DFT results

[r2SCAN + one-dimensional multiphonon theory with HSE06 coupling] 4H-SiC [P63mc], As on Si's site next to interstitial H, on the quasi-cubic site of Si, net spin 1 μB at charge +1 and 0 μB at charge 0, in a metastable form at charge +1 (remark: one charge is never the lowest (negative U); such values missed their lab check badly, and real capture can be far faster): direct multiphonon hole capture cross-section at room temperature, charge state 0 = 1.4e-16 cm²
[HISS + one-dimensional multiphonon theory with HSE06 coupling] Si, (Ni_i–In_Si) defect complex, total magnetization (μB): 1 for q = 0, 0 for q = -1, metastable minimum for q = -1 (remark: other routes probably dominate; depends on where the coupling is taken; such values missed their lab check badly, and real capture can be far faster): direct non-radiative multiphonon capture cross-section for electrons at room temperature, defect initially in charge state 0 = 2.2e-18 cm²